Computed values

Crystal	Space group	Theory	Calculated least direct gap [eV]
CoFe3O6	Pna21	r²SCAN	1.41